orthorhombic Ag3Au2 (space group Immm), shear strain of +3.6% between the [010] and [100] directions by PET-OMAD-S (machine-learned potential) → strain energy per atom 3.132 meV atom⁻¹, τ_shear 1.689 GPa
orthorhombic Bi2Ga2Cr (space group Ibam) by DFT (PBEsol) → E_f 0.08 eV per atom